Calculations on the (111) surface of Nb3Pd (space group Pm-3n) with DFT (r2SCAN) yield a surface energy γ of 2.39 J/m2.
Calculations on a (01-12) slab of K3(TeO3)I (space group No. 143) with DFT (r2SCAN) yield a surface energy γ of 0.16 J/m2.
With r2SCAN+rVV10, we obtain for a (31-1) slab of ZnSn2Sb2 (space group No. 12) a surface energy γ of 0.65 J/m2.
With r2SCAN+rVV10, we obtain for a (01-12) slab of silver indium diselenide (AgInSe2) (space group No. 156) a surface energy γ of 0.42 J/m2.
Calculations on the (331) surface of cubic Sr2Si (space group Fm-3m) with DFT (r2SCAN) yield a surface energy γ of 0.58 J/m2.
Calculations on a (311) slab of Co2TiIn (space group No. 225) with DFT (r2SCAN) yield a surface energy γ of 2.22 J/m2.
Calculations on a (101) slab of Nb15Al3Sn2 (space group No. 10) with DFT (r2SCAN) yield a surface energy γ of 2.13 J/m2.
Calculations on a (010) slab of FeCoNi4 (space group No. 47) with DFT (r2SCAN) yield a surface energy γ of 2.62 J/m2.
Calculations on a (100) slab of Cs3Ba2SrBi3 (space group No. 38) with r2SCAN+rVV10 yield a surface energy γ of 0.39 J/m2.
With DFT (r2SCAN), we obtain for a (112) slab of Ba4Mn2Hf2O11 (space group No. 131) (remark: perhaps lowered by a distortion) a surface energy γ of 1.72 J/m2.
Calculations on a (111) slab of La2Re2O7 (space group No. 227) with DFT (r2SCAN) (remark: may be polar) yield a surface energy γ of 1.18 J/m2.
With DFT (r2SCAN), we obtain for a (21-31) slab of TaNiB (space group No. 189) (treated as non-magnetic) a surface energy γ of 3.21 J/m2.
Calculations on a (101) slab of CaSbAs2 (space group No. 2) with r2SCAN+rVV10 yield a surface energy γ of 0.62 J/m2.
Calculations on a (11-20) slab of MgZnGa2AlAs3S2 (space group No. 160) with DFT (r2SCAN) yield a surface energy γ of 0.68 J/m2.
With DFT (r2SCAN), we obtain for a (0001) slab of NbWS4 (space group No. 187) a surface energy γ of 0.05 J/m2.
Calculations on a (001) slab of VCrAl (space group No. 107) with DFT (r2SCAN) (remark: may be polar) yield a surface energy γ of 2.20 J/m2.
Experiment gives Al2O3 (R-3c) a mean surface energy of 1 J/m² (from equilibrium with liquid nickel, sessile drop). Calculations on a (01-12) slab of alpha-aluminium oxide with r2SCAN+rVV10 yield a surface energy γ of 2.17 J/m2.
With DFT (r2SCAN), we obtain for a (113) slab of VCr3Si8 (space group No. 123) a surface energy γ of 2.17 J/m2.
Calculations on a (112) slab of cobalt(II) orthosilicate (Co2SiO4) (space group No. 122) with DFT (r2SCAN) (remark: perhaps lowered by a distortion) yield a surface energy γ of 1.34 J/m2.
With r2SCAN+rVV10, we obtain for a (11-20) slab of Ga2Sb2S (space group No. 187) (remark: perhaps lowered by a distortion) a surface energy γ of 0.30 J/m2.
With r2SCAN+rVV10, we obtain for a (11-2) slab of TlCd5O(OH)6F5 (space group No. 6) a surface energy γ of 0.75 J/m2.
Calculations on the (01-15) surface of Ti3N2 (space group R-3c) with DFT (r2SCAN) yield a surface energy γ of 2.60 J/m2.
Calculations on a (101) slab of Sc3Co4Pd2In3 (space group No. 139) with DFT (r2SCAN) yield a surface energy γ of 1.71 J/m2.
Calculations on a (11-20) slab of Na2Hg3Ge2 (space group No. 166) with DFT (r2SCAN) yield a surface energy γ of 0.25 J/m2.
With r2SCAN+U, we obtain for a (121) slab of MnThO3 (space group No. 62) a surface energy γ of 1.03 J/m2.
With DFT (r2SCAN), we obtain for the (110) surface of CoNiB (space group Ima2) a surface energy γ of 2.56 J/m2.
With DFT (r2SCAN), we obtain for a (110) slab of beryllium silicate (Be2SiO4) (space group No. 82) (remark: may be polar) a surface energy γ of 3.01 J/m2.
Calculations on a (100) slab of Cs2AuBi (space group No. 67) with DFT (r2SCAN) yield a surface energy γ of 0.12 J/m2.
Calculations on a (100) slab of ordered Cd0.5Zn0.5S (space group No. 31) with DFT (r2SCAN) yield a surface energy γ of 0.47 J/m2.
With DFT (r2SCAN), we obtain for a (221) slab of CeSm2Ru2 (space group No. 15) a surface energy γ of 0.92 J/m2.
Calculations on a (101) slab of RbNiO2 (space group No. 122) with DFT (r2SCAN) (remark: may be polar) yield a surface energy γ of 0.67 J/m2.
Calculations on the (0001) surface of MnFe6In3GaTiO18 (space group P3) with r2SCAN+U yield a surface energy γ of 1.22 J/m2.